DFT results

| formula | space group | system | method | remark | specific surface energy [J/m2] |
|---|---|---|---|---|---|
| Bi3B4Br5 | R3, rhombohedral | (01-12) face | r2SCAN+rVV10 | - | 0.20 |
| Hf3Pt | Pm-3n, cubic | (100) face | r2SCAN meta-GGA | - | 2.09 |
| Ti4Ge3 | I-43d, cubic | (411) face | r2SCAN meta-GGA | - | 1.88 |
| K7LiPb8O12 | R3, rhombohedral | (10-11) face | r2SCAN meta-GGA | - | 0.38 |
| CuV2O6 | P21/c | (131) surface | r2SCAN meta-GGA | perhaps lowered by a distortion | 0.65 |
| 1H-CaAlSi | - | (10-12) face | r2SCAN meta-GGA | - | 0.99 |
| Cr3Nb9S16 | P-6 | (10-11) surface | r2SCAN meta-GGA | - | 0.80 |
| LiMgCdAlTe4 | I-4 | (101) surface | r2SCAN+rVV10 | may be polar | 0.57 |
| tulameenite (FePt2Cu) | - | (212) face | r2SCAN meta-GGA | - | 2.01 |
| MgHfN2 | P3m1, trigonal | (11-20) face | r2SCAN meta-GGA | - | 2.07 |
| InAs3O9 | P-6c2, hexagonal | (11-20) face | r2SCAN meta-GGA | - | 0.88 |
| Li2Sc3Zr5N9 | P2/m, monoclinic | (001) face | r2SCAN meta-GGA | - | 0.54 |